Calculated properties

Compound & Case & Theory & d$_{av}$(Fe–N_amine) [Å] & Average Fe–OH bond length [Å] & Average Fe–OH₂ bond length [Å] & Number of solute–H···OH₂ hydrogen bonds to the outer waters & Number of HOH···solute hydrogen bonds from the outer waters \\
\hline
[Fe(C$_2$H$_8$N$_2$)(OH)(H$_2$O)$_3$]²⁺ in aqueous solution & octahedral, sextet, ligand bound by 2 amine N; ligand, in any protonation state: ethylenediamine & B3LYP-D4/C-PCM with 12 explicit outer waters & 2.167 & 1.871 & 2.111 & 8 & 3 \\